formula & symmetry & theory & remark & mixing enthalpy with respect to Cm Ga$_{8}$P$_{7}$Sb and Cm Al$_{8}$P$_{7}$Sb [meV per atom] \\
\hline
Al$_{5}$Ga$_{3}$P$_{7}$Sb & No. 8 & rSCAN & doubtful: it includes the strain energy of another functional's geometry & 5.464 \\